Within harmonic transition-state theory on r2SCAN+rVV10//rev-vdW-DF2, Cl loss from SiCl4* to give SiCl3* and Cl* on the Si-terminated (111) facet of NiSi2 already carrying 15.6 Ni adatoms per nm² (A = 1.15 nm²) (remark: the same calculation in rev-vdW-DF2 missed its lab check on clean surfaces' barriers; DFT didn't follow the whole path) is found to have a log10 k_fwd (s⁻¹) at 200 °C of 7.8, a log10 k_fwd (s⁻¹) at 300 °C of 8.7, a log10 k_fwd (s⁻¹) at 400 °C of 9.3, a log10 kb (s⁻¹ per site, unit coverages) at 300 °C of -0.2 and a log10 of the reaction probability per incident gas molecule at 300 °C of 0.0.

Within harmonic transition-state theory on rev-vdW-DF2, the reaction Co(tmeda)Cl2* + BH2* → Co(tmeda)Cl* + BH2Cl* on Co(0001) (tmeda: tetramethylethylenediamine) (remark: this method missed its lab check on barriers; a bond is so stretched that an adsorbate may be little more than its pieces; the barrier may be far too high, as the path may not begin at the reactant's lowest pose; the path's real top is probably higher; only an estimate, as no saddle converged; further bonds break past the saddle) is found to have a 200 °C forward rate constant per site at unit coverages, log10(k/s⁻¹) of -4.7, a 300 °C forward rate constant per site at unit coverages, log10(k/s⁻¹) of -1.7 and a 400 °C forward rate constant per site at unit coverages, log10(k/s⁻¹) of 0.3.

Within harmonic transition-state theory on rev-vdW-DF2, the reaction Rh(CH2CHCHCH2)(Cp)* → Rh(Cp)* + CH2CHCHCH2* on Rh(211) precovered with 7.9 O per nm² (A = 1.78 nm²) (remark: this method missed its lab check on clean surfaces' barriers; the surface itself rearranges; the layer rearranges into a higher form than its reference, and a lower one may exist; only an estimate, as no saddle converged; may be too fast, as any rise to the separated fragments isn't counted) is found to have a log10 k_fwd (s⁻¹) at 200 °C of 7.5, a log10 k_fwd (s⁻¹) at 300 °C of 8.5, a log10 k_fwd (s⁻¹) at 400 °C of 9.3 and a log10 of the reactive sticking probability at 300 °C, assuming no blocking by the layer of 0.0.

Within harmonic transition-state theory on r2SCAN+rVV10//rev-vdW-DF2, the reaction Ru(PhEt)(chd)* → Ru(cyclo[CH2CHCHCHCHCH])(PhEt)* + H* on Ru(10-15) precovered with 1.2 PhEt per nm² (1.69 nm² cell, PhEt: ethylbenzene, chd: 1,3-cyclohexadiene) (remark: the same calculation in rev-vdW-DF2 missed its lab check on clean surfaces' barriers; an adsorbate's ring lies on the surface, and has nearly left its metal; may be too fast, as any rise to the separated fragments isn't counted) is found to have a log10 k_fwd (s⁻¹) at 200 °C of 10.4, a log10 k_fwd (s⁻¹) at 300 °C of 10.9 and a log10 k_fwd (s⁻¹) at 400 °C of 11.3.

the dissociation of adsorbed Al(CH2CHCH2)(CH3)2 into adsorbed Al(CH2CHCH2)(CH3) and CH3 on the Al-terminated Ni2Al3(10-11) surface was studied in harmonic transition-state theory on rev-vdW-DF2 (remark: this method missed its lab check on barriers), where its log10 k_fwd (s⁻¹) at 200 °C equals 8.6, its log10 k_fwd (s⁻¹) at 300 °C equals 9.2, its log10 k_fwd (s⁻¹) at 400 °C equals 9.7, its log10 kb (s⁻¹ per site, unit coverages) at 300 °C equals 5.8 and its log10 of the reaction probability per incident gas molecule at 300 °C equals 0.0.

Within harmonic transition-state theory on optB88-vdW//rev-vdW-DF2, the surface step Al(C2H5)I2* → AlI2* + C2H5* on Al-terminated ZrAl3(110) with the D0₂₃ structure (remark: the same calculation in rev-vdW-DF2 missed its lab check on barriers; the saddle has no imaginary mode on a rigid slab) is found to have a log10 k_fwd (s⁻¹) at 200 °C of 9.7, a log10 k_fwd (s⁻¹) at 300 °C of 10.2, a log10 k_fwd (s⁻¹) at 400 °C of 10.5, a log10 kb (s⁻¹ per site, unit coverages) at 300 °C of 10.6 and a log10 of the reaction probability per incident gas molecule at 300 °C of 0.0.

Within harmonic transition-state theory on optB88-vdW//rev-vdW-DF2, the reaction SiI3OCH(CH2N(CH3)2)(CH3)* → dmap* + SiI3* on Ni/Si-terminated NiSi(010) (axes b < a < c) (dmap: 1-dimethylamino-2-propoxide) (remark: the same calculation in rev-vdW-DF2 missed its lab check on barriers; the surface itself rearranges; the path may rise further; it probably has a faster way to split; only an estimate, as no saddle converged) is found to have a log10 k_fwd (s⁻¹) at 200 °C of 11.3, a log10 k_fwd (s⁻¹) at 300 °C of 11.6 and a log10 k_fwd (s⁻¹) at 400 °C of 11.8.

Within harmonic transition-state theory on optB88-vdW//rev-vdW-DF2, AlH3(ads) → AlH2(ads) + H(ads) on Al-terminated NiAl(100) (remark: the same calculation in rev-vdW-DF2 missed its lab check on barriers) is found to have a log10 k_fwd (s⁻¹) at 200 °C of 9.6, a log10 k_fwd (s⁻¹) at 300 °C of 10.3, a log10 k_fwd (s⁻¹) at 400 °C of 10.8, a log10 kb (s⁻¹ per site, unit coverages) at 300 °C of 8.6 and a log10 of the reaction probability per incident gas molecule at 300 °C of 0.0.

the surface reaction CH3OH(ad) → CH2OH(ad) + H(ad) on ethylbenzene-modified Mo(321) (1.2 molecules nm⁻²) (1.67 nm² cell, PhEt: ethylbenzene) was studied in harmonic transition-state theory on r2SCAN+rVV10//rev-vdW-DF2 (remark: the same calculation in rev-vdW-DF2 missed its lab check on clean surfaces' barriers), where its log10 k_fwd (s⁻¹) at 200 °C equals 6.8, its log10 k_fwd (s⁻¹) at 300 °C equals 7.8, its log10 k_fwd (s⁻¹) at 400 °C equals 8.5 and its log10 kb (s⁻¹ per site, unit coverages) at 300 °C equals -0.5.

CH3C(C)C(C)CH3(ads) → CH3C(C)C(C)CH2(ads) + H(ads) on RuAl(110) with mixed Al/Ru termination was studied in harmonic transition-state theory on r2SCAN+rVV10//rev-vdW-DF2 (remark: the same calculation in rev-vdW-DF2 missed its lab check on barriers; the slab's lower magnetic state isn't used), where its log10 k_fwd (s⁻¹) at 200 °C equals 4.4, its log10 k_fwd (s⁻¹) at 300 °C equals 5.7, its log10 k_fwd (s⁻¹) at 400 °C equals 6.7 and its log10 kb (s⁻¹ per site, unit coverages) at 300 °C equals 5.6.

Within harmonic transition-state theory on RPBE//rev-vdW-DF2, CH3OH* → CH2OH* + H*, Ir(111), 2.5 Me-amd nm⁻² precoverage (1.61 nm² cell, Me-amd: N,N'-dimethylacetamidinate) is found to have a log10 k_fwd (s⁻¹) at 200 °C of -1.0, a log10 k_fwd (s⁻¹) at 300 °C of 1.2, a log10 k_fwd (s⁻¹) at 400 °C of 2.8, a log10 kb (s⁻¹ per site, unit coverages) at 300 °C of 6.8 and a log10 of the reactive sticking probability at 300 °C, assuming no blocking by the layer of -13.0.

Within harmonic transition-state theory on optB88-vdW//rev-vdW-DF2, the reaction MoCp2* → Mo(Cp)* + (Cp)* on Si-terminated Mo3Si(110) (remark: the same calculation in rev-vdW-DF2 missed its lab check on barriers; an adsorbate's ring lies on the surface, and has nearly left its metal) is found to have a log10 k_fwd (s⁻¹) at 200 °C of 12.0, a log10 k_fwd (s⁻¹) at 300 °C of 12.2 and a log10 k_fwd (s⁻¹) at 400 °C of 12.4.

Within harmonic transition-state theory on optB88-vdW//rev-vdW-DF2, the elementary step SiH4* → SiH3* + H* on the Co/Si-terminated CoSi(100) surface precovered by 3.2 Me-amd nm⁻² (1.56 nm² cell, Me-amd: N,N'-dimethylacetamidinate) (remark: the same calculation in rev-vdW-DF2 missed its lab check on clean surfaces' barriers; it may split as it lands; the layer has a lower arrangement that the search missed) is found to have a log10 k_fwd (s⁻¹) at 200 °C of 9.9, a log10 k_fwd (s⁻¹) at 300 °C of 10.5 and a log10 k_fwd (s⁻¹) at 400 °C of 10.9.

the reaction H2* → 2 H* on Si-terminated TaSi2(10-12) precovered with 5.2 Cl per nm² (1.53 nm² cell) was studied in harmonic transition-state theory on r2SCAN+rVV10//rev-vdW-DF2 (remark: the same calculation in rev-vdW-DF2 missed its lab check on clean surfaces' barriers), where its log10 k_fwd (s⁻¹) at 200 °C equals 9.0, its log10 k_fwd (s⁻¹) at 300 °C equals 9.1, its log10 k_fwd (s⁻¹) at 400 °C equals 9.2, its log10 kb (s⁻¹ per site, unit coverages) at 300 °C equals 7.8 and its log10 of the reactive sticking probability at 300 °C, assuming no blocking by the layer equals -2.5.

the reaction AlH3(N(CH3)3)* → AlH2(N(CH3)3)* + H* on Al/Co-terminated CoAl(110) precovered with 6.6 CO per nm² (0.91 nm² cell) was studied in harmonic transition-state theory on optB88-vdW//rev-vdW-DF2 (remark: the same calculation in rev-vdW-DF2 missed its lab check on clean surfaces' barriers; the saddle has no imaginary mode on a rigid slab; may be too fast, as any rise to the separated fragments isn't counted), where its log10 k_fwd (s⁻¹) at 200 °C equals 2.9, its log10 k_fwd (s⁻¹) at 300 °C equals 4.6, its log10 k_fwd (s⁻¹) at 400 °C equals 5.8 and its log10 of the reactive sticking probability at 300 °C, assuming no blocking by the layer equals 0.0.

Within harmonic transition-state theory on optB88-vdW//rev-vdW-DF2, the reaction SiH2I2* → SiHI2* + H* on Si-terminated MnP-type RhSi(011) (axes b < a < c) precovered with 4.4 PF3 per nm² (1.58 nm² cell) (remark: the same calculation in rev-vdW-DF2 missed its lab check on clean surfaces' barriers) is found to have a log10 k_fwd (s⁻¹) at 200 °C of 2.6, a log10 k_fwd (s⁻¹) at 300 °C of 4.2, a log10 k_fwd (s⁻¹) at 400 °C of 5.4, a log10 kb (s⁻¹ per site, unit coverages) at 300 °C of 4.4 and a log10 of the reactive sticking probability at 300 °C, assuming no blocking by the layer of -8.5.

Within harmonic transition-state theory on RPBE//rev-vdW-DF2, the reaction Sc(Me-amd)2* → Sc(CH3NC(CH3)NCH2)(Me-amd)* + H* on Sc/Si-terminated ScSi(010) (axes c < a < b) (Me-amd: N,N'-dimethylacetamidinate) is found to have a log10 k_fwd (s⁻¹) at 200 °C of 2.9, a log10 k_fwd (s⁻¹) at 300 °C of 4.5, a log10 k_fwd (s⁻¹) at 400 °C of 5.8 and a log10 kb (s⁻¹ per site, unit coverages) at 300 °C of 4.0.

Within harmonic transition-state theory on RPBE//rev-vdW-DF2, the reaction cyclo[C(CH2)CHCHCHCH]* → cyclo[C(CH2)CCHCHCH]* + H* on Si-terminated ZrSi2(021) (axes c < a < b) is found to have a log10 k_fwd (s⁻¹) at 200 °C of 5.8, a log10 k_fwd (s⁻¹) at 300 °C of 7.0, a log10 k_fwd (s⁻¹) at 400 °C of 7.9, a log10 kb (s⁻¹ per site, unit coverages) at 300 °C of 5.3 and a log10 of the reaction probability per incident gas molecule at 300 °C of -1.8.

Within harmonic transition-state theory on optB88-vdW//rev-vdW-DF2, the reaction Ni(cyclo[CCHCHCHCH])(Cp)* → Ni(Cp)* + cyclo[CCHCHCHCH]* on Ni(111) (remark: the same calculation in rev-vdW-DF2 missed its lab check on barriers; an adsorbate's ring lies on the surface, and has nearly left its metal; no saddle, and the path may rise further) is found to have a log10 k_fwd (s⁻¹) at 200 °C of 4.1, a log10 k_fwd (s⁻¹) at 300 °C of 5.6 and a log10 k_fwd (s⁻¹) at 400 °C of 6.6.

SiH2I2(ads) → SiHI2(ads) + H(ads) on Si-terminated CoSi2(111), PF3-precovered at 1.8 nm⁻² (A = 1.12 nm²) was studied in harmonic transition-state theory on optB88-vdW//rev-vdW-DF2 (remark: the same calculation in rev-vdW-DF2 missed its lab check on clean surfaces' barriers), where its log10 k_fwd (s⁻¹) at 200 °C equals 6.9, its log10 k_fwd (s⁻¹) at 300 °C equals 7.9, its log10 k_fwd (s⁻¹) at 400 °C equals 8.6 and its log10 kb (s⁻¹ per site, unit coverages) at 300 °C equals 1.3.

the dissociation of adsorbed PtF into adsorbed Pt and F on Pt(111) was studied in harmonic transition-state theory on optB88-vdW//rev-vdW-DF2 (remark: the same calculation in rev-vdW-DF2 missed its lab check on barriers), where its log10 k_fwd (s⁻¹) at 200 °C equals 0.9, its log10 k_fwd (s⁻¹) at 300 °C equals 2.9, its log10 k_fwd (s⁻¹) at 400 °C equals 4.3 and its log10 kb (s⁻¹ per site, unit coverages) at 300 °C equals 11.0.

the reaction Al(CH3CH(CH2)CH3)(acac)* → Al(acac)* + CH3CH(CH2)CH3* on Al/Cu-terminated θ-CuAl2(101) (acac: acetylacetonate) was studied in harmonic transition-state theory on RPBE//rev-vdW-DF2, where its log10 k_fwd (s⁻¹) at 200 °C equals 1.3, its log10 k_fwd (s⁻¹) at 300 °C equals 3.3, its log10 k_fwd (s⁻¹) at 400 °C equals 4.7 and its log10 kb (s⁻¹ per site, unit coverages) at 300 °C equals 6.8.

Within harmonic transition-state theory on r2SCAN+rVV10//rev-vdW-DF2, the reaction CNH* → NH* + C* on Al/Cu-terminated η2-CuAl(001) (axes b < c < a) (remark: the same calculation in rev-vdW-DF2 missed its lab check on barriers; the surface itself rearranges) is found to have a log10 k_fwd (s⁻¹) at 200 °C of -0.3, a log10 k_fwd (s⁻¹) at 300 °C of 2.0, a log10 k_fwd (s⁻¹) at 400 °C of 3.7 and a log10 kb (s⁻¹ per site, unit coverages) at 300 °C of 0.7.

Within harmonic transition-state theory on optB88-vdW//rev-vdW-DF2, the reaction CH2N* → CH2* + N* on Mo/Si-terminated tetragonal MoSi2(110) (remark: the same calculation in rev-vdW-DF2 missed its lab check on barriers) is found to have a log10 k_fwd (s⁻¹) at 200 °C of 0.3, a log10 k_fwd (s⁻¹) at 300 °C of 2.6, a log10 k_fwd (s⁻¹) at 400 °C of 4.2 and a log10 kb (s⁻¹ per site, unit coverages) at 300 °C of -1.9.